* Ta substituting for one Ir atom at a depth of 4.4 Å in Al/Ir-terminated IrAl(110): r²SCAN+rVV10 on rescaled rev-vdW-DF2 geometries (remark: the same calculation in rev-vdW-DF2 missed its lab check on pure metals) substitution energy of Ta for Ir relative to bulk Ta and bulk Ir 3.25 eV
* substitutional Hf at the Nb site 3.3 Å below the Si-terminated NbSi$_{2}$(10-12) surface: rev-vdW-DF2 (remark: this method missed its lab check on pure metals) substitution energy of Hf for Nb relative to bulk Hf and bulk Nb 0.13 eV, ΔE$_{seg}$ (this site minus the equivalent site at 4.1 Å depth) -0.09 eV
* substitutional C impurity at a lattice site 1.2 Å beneath the (110) surface of Rh, C displaced from the lattice site after relaxation: RPBE on rescaled rev-vdW-DF2 geometries (remark: the same calculation in rev-vdW-DF2 missed its lab check on pure metals) substitution energy E$_{subst}$ with CH$_{4}$ gas minus 2 H$_{2}$ as the C source and solid Rh as the Rh sink 2.56 eV, ΔE$_{seg}$ (this site minus the equivalent site at 5.2 Å depth) -0.86 eV
* Co/Si-terminated CoSi(100) slab with Hf substituted for one of its top-layer Si atoms: BEEF-vdW on rescaled rev-vdW-DF2 geometries (remark: the same calculation in rev-vdW-DF2 missed its lab check on pure metals; the clean slab may be magnetic) substitution energy of Hf for Si relative to bulk Hf and bulk Si 0.23 eV
* Pt in place of one Si atom 0.5 Å below the Si-terminated tetragonal MoSi2(112) surface: BEEF-vdW on rescaled rev-vdW-DF2 geometries (remark: the same calculation in rev-vdW-DF2 missed its lab check on pure metals) substitution energy of Pt for Si relative to bulk Pt and bulk Si -0.31 eV, ΔE$_{seg}$ (this site minus the equivalent site at 4.4 Å depth) -2.56 eV
* substitutional As impurity at a lattice site 3.8 Å beneath the (100) surface of Ir: rev-vdW-DF2 (remark: this method missed its lab check on pure metals; the real surface reconstructs, unlike this one) ΔE$_{sub}$ (As from AsH$_{3}$(g) − 3/2 H$_{2}$(g), Ir to Ir(s)) 0.74 eV
* C_Al defect 4.9 Å beneath the Al/Sc-terminated (111) surface of Al$_{3}$Sc, C displaced from the lattice site after relaxation: rev-vdW-DF2 (remark: this method missed its lab check on pure metals) substitution energy E$_{subst}$ with CH$_{4}$ gas minus 2 H$_{2}$ as the C source and solid Al as the Al sink 3.22 eV
* Sn in place of one Al atom 5.8 Å below the Al-terminated RuAl(100) surface: BEEF-vdW on rescaled rev-vdW-DF2 geometries (remark: the same calculation in rev-vdW-DF2 missed its lab check on pure metals) energy change on replacing one aluminum atom with tin (source: solid α-tin, sink: solid aluminum) 1.40 eV
* substitutional Zn impurity at a lattice site 2.5 Å beneath the (111) surface of Mo: rev-vdW-DF2 (remark: this method missed its lab check on pure metals) substitution energy of Zn for Mo relative to bulk Zn and bulk Mo 0.95 eV, ΔE$_{seg}$ (this site minus the equivalent site at 5.2 Å depth) 0.02 eV
* Sb in place of one Pd atom 4.5 Å below the Pd(111) surface: BEEF-vdW on rescaled rev-vdW-DF2 geometries (remark: the same calculation in rev-vdW-DF2 missed its lab check on pure metals) ΔE$_{sub}$ (Sb from SbH$_{3}$(g) − 3/2 H$_{2}$(g), Pd to Pd(s)) -3.37 eV
* Ni/Si-terminated NiSi(010) slab with Cl substituted for one of its top-layer Si atoms, lattice parameters b < a < c, Cl moves off the lattice site on relaxation: rev-vdW-DF2 (remark: this method missed its lab check on pure metals) E$_{f}$(Cl_Si) vs. HCl(g) − 0.5 H$_{2}$(g) and solid Si -0.57 eV, ΔE$_{seg}$ (this site minus the equivalent site at 5.0 Å depth) -3.53 eV
* CsCl-type RuSi(110) slab with one Br-for-Si substitution 4.2 Å below its Ru/Si-terminated surface: r²SCAN+rVV10 on rescaled rev-vdW-DF2 geometries (remark: the same calculation in rev-vdW-DF2 missed its lab check on pure metals) E$_{f}$(Br_Si) vs. HBr(g) − 0.5 H$_{2}$(g) and solid Si 5.55 eV
* magnesium incorporated at one Al lattice site 1.1 Å beneath the Al$_{3}$Ta(110) surface (Al-terminated): RPBE on rescaled rev-vdW-DF2 geometries (remark: the same calculation in rev-vdW-DF2 missed its lab check on pure metals) substitution energy of Mg for Al relative to bulk Mg and bulk Al 0.89 eV, ΔE$_{seg}$ (this site minus the equivalent site at 4.0 Å depth) -0.06 eV
* As-doped Cu(100) (one substitutional As in the topmost layer): rev-vdW-DF2 (remark: this method missed its lab check on pure metals) ΔE$_{sub}$ (As from AsH$_{3}$(g) − 3/2 H$_{2}$(g), Cu to Cu(s)) -1.58 eV, ΔE$_{seg}$ (this site minus the equivalent site at 5.4 Å depth) -0.98 eV
* Cl-doped Ru(10-10) (one substitutional Cl in the topmost layer), Cl displaced from the lattice site after relaxation: rev-vdW-DF2 (remark: this method missed its lab check on pure metals; metastable, as the impurity lies lower away from the site) E$_{f}$(Cl_Ru) vs. HCl(g) − 0.5 H$_{2}$(g) and solid Ru -0.56 eV, ΔE$_{seg}$ (this site minus the equivalent site at 4.6 Å depth) -4.91 eV
* platinum incorporated at one Si lattice site 1.5 Å beneath the IrSi(011) surface (Si-terminated), cell edges b₀ < a₀ < c₀: rev-vdW-DF2 (remark: this method missed its lab check on pure metals) substitution energy of Pt for Si relative to bulk Pt and bulk Si 2.49 eV
* Al in place of one N atom 2.4 Å below the N-terminated ε-TaN(10-11) surface: RPBE on rescaled rev-vdW-DF2 geometries (remark: the same calculation in rev-vdW-DF2 missed its lab check on pure metals; metastable, as a structure with a displaced host atom lies lower) substitution energy (Al taken from solid Al, N returned to gaseous NH3 minus 3/2 H2) 6.06 eV, ΔE$_{seg}$ (this site minus the equivalent site at 4.8 Å depth) -1.26 eV
* P in place of one Ta atom 3.3 Å below the Si-terminated TaSi2(10-12) surface, P relaxes off the site: BEEF-vdW on rescaled rev-vdW-DF2 geometries (remark: the same calculation in rev-vdW-DF2 missed its lab check on pure metals; metastable, as a structure with a displaced host atom lies lower) ΔE$_{sub}$ (P from PH$_{3}$(g) − 3/2 H$_{2}$(g), Ta to Ta(s)) 3.29 eV
* Zn substituting for one Rh atom at a depth of 4.3 Å in Al/Rh-terminated RhAl(110): r²SCAN+rVV10 on rescaled rev-vdW-DF2 geometries (remark: the same calculation in rev-vdW-DF2 missed its lab check on pure metals) substitution energy of Zn for Rh relative to bulk Zn and bulk Rh 2.71 eV
* germanium incorporated at one Si lattice site 4.5 Å beneath the CoSi$_{2}$(111) surface (Si-terminated): RPBE on rescaled rev-vdW-DF2 geometries (remark: the same calculation in rev-vdW-DF2 missed its lab check on pure metals; the thin clean slab is slightly more stable with its upper planes slid) substitution energy of Ge for Si relative to bulk Ge and bulk Si 0.74 eV, ΔE$_{seg}$ (this site minus the equivalent site at 6.1 Å depth) 0.00 eV
* θ-CuAl$_{2}$(001) slab with one N atom substituted at the Cu site 1.0 Å below its Al-terminated surface, N displaced from the lattice site after relaxation: RPBE on rescaled rev-vdW-DF2 geometries (remark: the same calculation in rev-vdW-DF2 missed its lab check on pure metals; metastable, as a structure with a displaced host atom lies lower) ΔE$_{sub}$ (N from NH$_{3}$(g) − 3/2 H$_{2}$(g), Cu to Cu(s)) 0.64 eV
* Ti in place of one Si atom 3.1 Å below the Si-terminated PtSi(011) surface, axes b < a < c: rev-vdW-DF2 (remark: this method missed its lab check on pure metals) substitution energy of Ti for Si relative to bulk Ti and bulk Si 0.01 eV, ΔE$_{seg}$ (this site minus the equivalent site at 5.1 Å depth) -0.26 eV
* Sb in place of one Si atom 3.0 Å below the Si-terminated NiSi2(111) surface: r²SCAN+rVV10 on rescaled rev-vdW-DF2 geometries (remark: the same calculation in rev-vdW-DF2 missed its lab check on pure metals) ΔE$_{sub}$ (Sb from SbH$_{3}$(g) − 3/2 H$_{2}$(g), Si to Si(s)) 0.68 eV, ΔE$_{seg}$ (this site minus the equivalent site at 4.6 Å depth) -0.05 eV
* N substituting for one Ti atom 1.3 Å beneath the Si-terminated (021) surface of C49-TiSi$_{2}$, axes a < c < b, N relaxes off the site: BEEF-vdW on rescaled rev-vdW-DF2 geometries (remark: the same calculation in rev-vdW-DF2 missed its lab check on pure metals; the real surface would probably be partly covered by its own adatoms; a host atom moved far off its site) ΔE$_{sub}$ (N from NH$_{3}$(g) − 3/2 H$_{2}$(g), Ti to Ti(s)) 2.57 eV, ΔE$_{seg}$ (this site minus the equivalent site at 4.5 Å depth) -1.40 eV